- MnSF [P3m1]: rVV10 (remark: not the ground state) compression modulus 39 GPa
- In₂Sr₂O₅ [I4̄2m]: r²SCAN+D4 ε(0) 11
- CuY₂LaO₆ [Pm]: DFT-PBEsol E_form -2.8 eV/atom
- Sc₂MgSiN₄ [I4̄2m]: MACE-MPA-0 (machine-learned potential) cell volume per atom 13 A^3/atom
- BSiGeP [Cc]: hybrid DFT (HSE06) cell volume per atom 16 A^3/atom
- In2Al2SbAs3 [P-4m2], +1.5% uniaxial strain along [001], other dimensions held: hybrid DFT (HSE06) (remark: without LO-TO splitting) highest-frequency Γ mode without LO–TO splitting 355 cm-1
- AlTe [Fm3̄m], fixed GaTe cell: AM05 (remark: without LO-TO splitting) highest-frequency Γ mode without LO–TO splitting 142 cm-1
- InHgSe [P6̄m2]: DFT-PBEsol computed lowest direct band-gap energy E_dir 0.868 eV
- Pd₂Ta [Immm], ε_[001] = -0.75%, uniaxial: DFT (r2SCAN) (remark: without LO-TO splitting) highest-frequency Γ mode without LO–TO splitting 209 cm-1
- ordered Ba₀.₅Ca₀.₅InAlTe₄ [P422], (001)-plane biaxial strain: -1%: DFT (r2SCAN) ε(0) 12
- Al2CS [P-4m2], at 4.5 GPa: DFT-PBEsol cell volume per atom 15 A^3/atom
- NiRuCoAl [Pmmm]: hybrid DFT (HSE06) (remark: doubtful; without LO-TO splitting) highest-frequency Γ mode without LO–TO splitting 374 cm-1
- Ti₂N₂O [Cmc2₁]: DFT (r2SCAN) electron effective mass 0.93 mₑ
- Mo₃HfC₂N₂ [P3̄m1]: MACE-MPA-0 (machine-learned potential) E_form -0.3 eV/atom
- BaSrAg2SbAs [C2/m]: PET-MAD-S 1.6+D3(BJ) (machine-learned potential) cell volume per atom 27 A^3/atom
- Ni₂ScP₂ [I4/mmm]: hybrid DFT (HSE06) density of states within about 0.2 eV of the Fermi energy 0.206 states/eV per atom